Simulation summary

Bi2Sb2Se3Te3 [Cm]
functional: vdW-DF-C09
remark: doubtful: the gap is so narrow that the bands may be inverted
electron effective mass: 0.13 m_e

Sn2PbCdZnSe5 [Cm]
functional: GGA-PBE
remark: doubtful: the gap is so narrow that the bands may be inverted
electron effective mass: 0.17 m_e

marcasite iron disulphide [Pnnm], (010)-oriented surface, film thickness 5.4 Å
functional: GGA-PBE
remark: doubtful
ionization potential: 5.14 eV

TaNb3O8 [Cmmm], neutral O vacancy (site 1 of 3), 24-atom cell
functional: GGA-PBEsol
remark: doubtful: the average over energy may be far from the value at the Fermi level itself, and can even change the other way
density of states within about 0.4 eV of the Fermi level: 0.295 states/eV per atom

In2GaAlSb4 [Cm]
functional: GGA-PBE
lattice constant a: 7.869 Å
lattice constant b: 4.548 Å
lattice constant c: 15.10 Å
density: 5.077 g/cm³
mean distance to the nearest neighbour: 2.740 Å
mean distance from Sb to its 4 nearest neighbours: 2.786 Å

SiGe [Pmma]
functional: PET-OMat-S (machine-learned potential)
volume: 21.9 Å³/atom

Cd3HgZnTe5 [Cm]
functional: PET-OMat-S (machine-learned potential)
formation energy: -0.40 eV/atom

perovskite potassium magnesium trifluoride [Pm-3m], neutral vacancy on the F sublattice, 40-site supercell
functional: B3LYP
calculated widest gap near the Fermi level: 6.407 eV
calculated gap between filled and empty levels: 2.361 eV
net spin moment of the cell: 1 μB
largest spin moment on one atom: 0.042 μB

Ge7Si [R3m], As incorporated on the Ge sublattice (site 3 of 7), on 1 of 28 sublattice sites
functional: GGA-PBEsol
remark: doubtful
substitution energy: 0.36 eV

TaNbC2 [P-6m2], (11-20)-oriented surface, film thickness 7.4 Å
functional: PBEsol+SOC
work function: 4.18 eV

OsRhAl2 [Fm-3m], (110)-oriented surface, film thickness 4.2 Å
functional: GGA-PBEsol
mean distance to the nearest neighbour: 2.565 Å
distance between the film's outermost nuclei: 2.192 Å
shortest distance between two atoms: 2.555 Å

Ga2AlP3 [P3m1]
functional: LDA
calculated smallest direct gap: 1.916 eV

CsKTl2F6 [F-43m]
functional: GGA-PBEsol
calculated band gap: 1.92 eV

Be2SiGeAs4 [I-4]
functional: PBE+D3(BJ)
hole mass (harmonic mean over directions): 0.183 m_e

Mg4CdCuO6 [P2/m], N substituting for O (site 1 of 4), 16.7% N
functional: r²SCAN
largest spin moment on one atom: 0.667 μB

GeLu2TiO6 [R3]
functional: LDA
volume: 12.3 Å³/atom

Zn4Se2TeS [I-42m], (100) surface, 11.4 Å film
functional: HSE06@PBE
electron affinity: 3.70 eV

GaAl2BP4 [Pmm2], Ge incorporated on the B sublattice, on 1 of 4 sublattice sites
functional: r²SCAN
remark: doubtful
substitution energy: -0.26 eV

MgCd3O4 [Amm2], (010)-oriented surface, film thickness 4.3 Å
functional: GGA-PBE
work function: 5.33 eV

In2Ga2SSe3 [P3m1], neutral vacancy on the Se sublattice (site 2 of 3), biaxial ε_∥ = +1%, (0001) plane in the ordered lattice's basis, cell size 32 atoms
functional: LDA
remark: doubtful: the k-points may have missed a band edge, or a crossing of bands
calculated widest gap near the Fermi level: 0.301 eV

O'3-sodium nickelate [C2/m], (100)-oriented surface, film thickness 5.0 Å
functional: PET-OMat-S (machine-learned potential)
surface energy: 1.07 J/m2

NaYF4, (11-20) film, about 8 Å thick ({110} on the underlying cubic axes), with Tl for the outermost Y
functional: GGA-PBEsol
electron affinity: 4.15 eV

W2SeTe3 [Pm]
functional: r²SCAN
density of states within about 0.4 eV of the Fermi level: 0.226 states/eV per atom

PbCdTe2 [R-3m]
functional: GGA-PBEsol
lowest optical phonon at the zone centre (negative if imaginary): 54.89 cm⁻¹